Computed values

According to detailed balance with unit sticking on r2SCAN+rVV10//rev-vdW-DF2, Al(CH3)ClF adsorbed on the Al-terminated (110) surface of γ-TiAl (remark: the same calculation in rev-vdW-DF2 missed its lab check on binding energies; the slab's lower magnetic state isn't used) has a log10 of the desorption rate constant in s⁻¹ at 200 °C of -3.3, a log10 of the desorption rate constant in s⁻¹ at 300 °C of 0.3 and a log10 of the desorption rate constant in s⁻¹ at 400 °C of 2.8.
At the detailed balance with unit sticking on optB88-vdW//rev-vdW-DF2 level, CH2NH/Mo(110) (remark: the same calculation in rev-vdW-DF2 missed its lab check on binding energies) shows a log10 of the desorption rate constant in s⁻¹ at 200 °C of -9.4, a log10 of the desorption rate constant in s⁻¹ at 300 °C of -4.7 and a log10 of the desorption rate constant in s⁻¹ at 400 °C of -1.4.
At the detailed balance with unit sticking on rev-vdW-DF2 level, HCOOH/Ru(0001) (remark: this method missed its lab check on binding energies) shows a log10 of the desorption rate constant in s⁻¹ at 200 °C of 8.0, a log10 of the desorption rate constant in s⁻¹ at 300 °C of 9.4 and a log10 of the desorption rate constant in s⁻¹ at 400 °C of 10.4.
At the detailed balance with unit sticking on rev-vdW-DF2 level, Hacac adsorbed on Co/Si-terminated CoSi(100) (Hacac: acetylacetone (enol)) (remark: this method missed its lab check on binding energies) shows a log10 of the desorption rate constant in s⁻¹ at 200 °C of 2.3, a log10 of the desorption rate constant in s⁻¹ at 300 °C of 5.2 and a log10 of the desorption rate constant in s⁻¹ at 400 °C of 7.3.
According to detailed balance with unit sticking on optB88-vdW//rev-vdW-DF2, Ni(acac)2 adsorbed on the Ni(111) surface (acac: acetylacetonate) (remark: the same calculation in rev-vdW-DF2 missed its lab check on binding energies) has a log10 of the desorption rate constant in s⁻¹ at 200 °C of -2.7, a log10 of the desorption rate constant in s⁻¹ at 300 °C of 1.4 and a log10 of the desorption rate constant in s⁻¹ at 400 °C of 4.3.
According to detailed balance with unit sticking on optB88-vdW//rev-vdW-DF2, SiF3CH3 adsorbed on Si-terminated PtSi(011) (axes b < a < c) (remark: the same calculation in rev-vdW-DF2 missed its lab check on binding energies) has a log10 of the desorption rate constant in s⁻¹ at 200 °C of 11.8, a log10 of the desorption rate constant in s⁻¹ at 300 °C of 12.4 and a log10 of the desorption rate constant in s⁻¹ at 400 °C of 12.7.
At the detailed balance with unit sticking on r2SCAN+rVV10//rev-vdW-DF2 level, CH3CHCH2 adsorbed on Al-terminated theta-CuAl2(001) (remark: the same calculation in rev-vdW-DF2 missed its lab check on binding energies) shows a log10 of the desorption rate constant in s⁻¹ at 200 °C of 4.0, a log10 of the desorption rate constant in s⁻¹ at 300 °C of 6.3 and a log10 of the desorption rate constant in s⁻¹ at 400 °C of 7.9.
According to detailed balance with unit sticking on r2SCAN+rVV10//rev-vdW-DF2, SiH3I on the Si-terminated IrSi(011) surface (axes b < a < c) (remark: the same calculation in rev-vdW-DF2 missed its lab check on binding energies; some starts fell apart, so it may be short-lived) has a log10 of the desorption rate constant in s⁻¹ at 200 °C of 9.0, a log10 of the desorption rate constant in s⁻¹ at 300 °C of 10.1 and a log10 of the desorption rate constant in s⁻¹ at 400 °C of 10.9.
According to detailed balance with unit sticking on rev-vdW-DF2, C2H2 adsorbed on the Si-terminated C54 TiSi2(111) surface (remark: this method missed its lab check on binding energies) has a log10 of the desorption rate constant in s⁻¹ at 200 °C of -8.4, a log10 of the desorption rate constant in s⁻¹ at 300 °C of -3.9 and a log10 of the desorption rate constant in s⁻¹ at 400 °C of -0.8.
At the detailed balance with unit sticking on optB88-vdW//rev-vdW-DF2 level, Al(CH3CH(CH2)CH3)Cl2 adspecies on the (110) surface of Al/Co-terminated CoAl (remark: the same calculation in rev-vdW-DF2 missed its lab check on binding energies; some starts fell apart, so it may be short-lived) shows a log10 of the desorption rate constant in s⁻¹ at 200 °C of -3.7, a log10 of the desorption rate constant in s⁻¹ at 300 °C of 0.0 and a log10 of the desorption rate constant in s⁻¹ at 400 °C of 2.6.
At the detailed balance with unit sticking on optB88-vdW//rev-vdW-DF2 level, AlH2(N(CH3)2) adsorbed on Al-terminated RuAl(100) (remark: the same calculation in rev-vdW-DF2 missed its lab check on binding energies) shows a log10 of the desorption rate constant in s⁻¹ at 200 °C of -9.8, a log10 of the desorption rate constant in s⁻¹ at 300 °C of -4.9 and a log10 of the desorption rate constant in s⁻¹ at 400 °C of -1.5.
At the detailed balance with unit sticking on optB88-vdW//rev-vdW-DF2 level, SiF2 on Ni-terminated δ-Ni2Si(100), indexed with b < a < c (remark: the same calculation in rev-vdW-DF2 missed its lab check on binding energies) shows a log10 of the desorption rate constant in s⁻¹ at 200 °C of -5.6, a log10 of the desorption rate constant in s⁻¹ at 300 °C of -1.8 and a log10 of the desorption rate constant in s⁻¹ at 400 °C of 0.9.
According to detailed balance with unit sticking on r2SCAN+rVV10//rev-vdW-DF2, SiCl2I2 adsorbed on Si-terminated hexagonal MoSi2(10-11) (remark: the same calculation in rev-vdW-DF2 missed its lab check on binding energies) has a log10 of the desorption rate constant in s⁻¹ at 200 °C of 11.0, a log10 of the desorption rate constant in s⁻¹ at 300 °C of 12.0 and a log10 of the desorption rate constant in s⁻¹ at 400 °C of 12.7.
At the detailed balance with unit sticking on optB88-vdW//rev-vdW-DF2 level, Si2Cl6(ads) on CoSi2(111) with Si termination (remark: the same calculation in rev-vdW-DF2 missed its lab check on binding energies) shows a log10 of the desorption rate constant in s⁻¹ at 200 °C of 10.8, a log10 of the desorption rate constant in s⁻¹ at 300 °C of 11.8 and a log10 of the desorption rate constant in s⁻¹ at 400 °C of 12.5.
At the detailed balance with unit sticking on optB88-vdW//rev-vdW-DF2 level, CO/Ir(111) (remark: the same calculation in rev-vdW-DF2 missed its lab check on binding energies) shows a log10 of the desorption rate constant in s⁻¹ at 200 °C of -6.0, a log10 of the desorption rate constant in s⁻¹ at 300 °C of -2.3 and a log10 of the desorption rate constant in s⁻¹ at 400 °C of 0.4.
According to detailed balance with unit sticking on r2SCAN+rVV10//rev-vdW-DF2, Ni(CO)4* on NiSi(010) (Ni/Si termination, cell with b < a < c) (remark: the same calculation in rev-vdW-DF2 missed its lab check on binding energies) has a log10 of the desorption rate constant in s⁻¹ at 200 °C of -2.0, a log10 of the desorption rate constant in s⁻¹ at 300 °C of 1.6 and a log10 of the desorption rate constant in s⁻¹ at 400 °C of 4.1.
At the detailed balance with unit sticking on r2SCAN+rVV10//rev-vdW-DF2 level, (C5H5)Al(N(CH3)2)2 adsorbed on IrAl(110) with mixed Al/Ir termination (remark: the same calculation in rev-vdW-DF2 missed its lab check on binding energies) shows a log10 of the desorption rate constant in s⁻¹ at 200 °C of -22.9, a log10 of the desorption rate constant in s⁻¹ at 300 °C of -15.2 and a log10 of the desorption rate constant in s⁻¹ at 400 °C of -9.8.
According to detailed balance with unit sticking on rev-vdW-DF2, Al(C2H5)Br2(ads) on Al3Sc(111) with Al/Sc termination (remark: this method missed its lab check on binding energies; some starts fell apart, so it may be short-lived) has a log10 of the desorption rate constant in s⁻¹ at 200 °C of -3.8, a log10 of the desorption rate constant in s⁻¹ at 300 °C of -0.2 and a log10 of the desorption rate constant in s⁻¹ at 400 °C of 2.4.
At the detailed balance with unit sticking on RPBE//rev-vdW-DF2 level, HCHO/t-WSi2(112) (Si-terminated) (remark: the same calculation in rev-vdW-DF2 missed its lab check on binding energies) shows a log10 of the desorption rate constant in s⁻¹ at 200 °C of 4.9, a log10 of the desorption rate constant in s⁻¹ at 300 °C of 7.0 and a log10 of the desorption rate constant in s⁻¹ at 400 °C of 8.5.
At the detailed balance with unit sticking on RPBE//rev-vdW-DF2 level, MoOI2(ads) on Mo3Si(110) with Si termination (remark: the same calculation in rev-vdW-DF2 missed its lab check on binding energies) shows a log10 of the desorption rate constant in s⁻¹ at 200 °C of -9.8, a log10 of the desorption rate constant in s⁻¹ at 300 °C of -4.8 and a log10 of the desorption rate constant in s⁻¹ at 400 °C of -1.3.
According to detailed balance with unit sticking on RPBE//rev-vdW-DF2, AlHCl2(ads) on Al3Ta(110) with Al termination (remark: the same calculation in rev-vdW-DF2 missed its lab check on binding energies) has a log10 of the desorption rate constant in s⁻¹ at 200 °C of 1.9, a log10 of the desorption rate constant in s⁻¹ at 300 °C of 4.5 and a log10 of the desorption rate constant in s⁻¹ at 400 °C of 6.3.
At the detailed balance with unit sticking on optB88-vdW//rev-vdW-DF2 level, CH3CH2CH2CH3/Rh(111) (remark: the same calculation in rev-vdW-DF2 missed its lab check on binding energies) shows a log10 of the desorption rate constant in s⁻¹ at 200 °C of 8.8, a log10 of the desorption rate constant in s⁻¹ at 300 °C of 10.0 and a log10 of the desorption rate constant in s⁻¹ at 400 °C of 10.7.
According to detailed balance with unit sticking on optB88-vdW//rev-vdW-DF2, Al(C2H5)2Cl(ads) on Al3Ti(110) with Al termination (remark: the same calculation in rev-vdW-DF2 missed its lab check on binding energies; some starts fell apart, so it may be short-lived) has a log10 of the desorption rate constant in s⁻¹ at 200 °C of 4.5, a log10 of the desorption rate constant in s⁻¹ at 300 °C of 6.7 and a log10 of the desorption rate constant in s⁻¹ at 400 °C of 8.3.
According to detailed balance with unit sticking on r2SCAN+rVV10//rev-vdW-DF2, CH3CHNCH3/Cu(111) (remark: the same calculation in rev-vdW-DF2 missed its lab check on binding energies) has a log10 of the desorption rate constant in s⁻¹ at 200 °C of 6.9, a log10 of the desorption rate constant in s⁻¹ at 300 °C of 8.5 and a log10 of the desorption rate constant in s⁻¹ at 400 °C of 9.6.